Simulation summary

r2SCAN gives TiIr3Al2 (space group P-3m1, trigonal) an energy of formation of -1.01 eV per atom.
r2SCAN+rVV10 predicts that CdZn3Te4 (space group P-4m2, tetragonal) has an energy of formation of -0.52 eV per atom.
PBE0 predicts that AgHf7O16 (space group P1) has an energy of formation of -3.06 eV per atom.
r2SCAN gives Ti3TlN (space group Pm-3m, cubic) an energy of formation of -0.86 eV per atom.
r2SCAN predicts that Fe5Ir (space group Cmmm) has an energy of formation of -0.11 eV per atom.
r2SCAN+rVV10 gives Cs2NaAsBr6 (space group Fm-3m, cubic) an energy of formation of -1.41 eV per atom.
r2SCAN gives RbB3O5 (space group P212121, orthorhombic) an energy of formation of -2.58 eV per atom.
r2SCAN gives Nb8Zn (space group I4/mmm, tetragonal) an energy of formation of 0.00 eV per atom.
r2SCAN predicts that YMgAl (space group P-62m, hexagonal) has an energy of formation of -0.37 eV per atom.
r2SCAN+rVV10 predicts that Pb5S2Br6 (space group C2/m, monoclinic) has an energy of formation of -0.93 eV per atom.
r2SCAN0 gives Ba24Sr11LuO36 (space group Pmmm, orthorhombic) (no spin) an energy of formation of -2.80 eV per atom.
r2SCAN predicts that ScMn4Al8 (space group I4/mmm, tetragonal) has an energy of formation of -0.34 eV per atom.
r2SCAN+rVV10 predicts that BaSr3Ti4O12 (space group R3m) has an energy of formation of -3.52 eV per atom.
r2SCANh gives Zn16Ge8Si7BN32 (space group P1, triclinic) an energy of formation of -0.61 eV per atom.
r2SCAN predicts that MnPd2 (space group Cmmm) has an energy of formation of -0.43 eV per atom.
HSE06 gives La3CdAlS7 (space group P63) an energy of formation of -1.91 eV per atom.